With dielectric-dependent range-separated hybrid r²SCAN, we obtain for substitutional O on the Se sublattice next to an adjacent V_Se in the same Se sublayer of unsupported monolayer 2H-WSe₂ a stable charge state at midgap Fermi level of 0.00 e, a maximum stable defect charge q_max of 0.00 e and a lowest stable charge state of -1 e. Calculations on Rh_Mo in free-standing monolayer 2H-MoS₂ with rev-vdW-DF2 yield a stable charge state at midgap Fermi level of 0.00 e.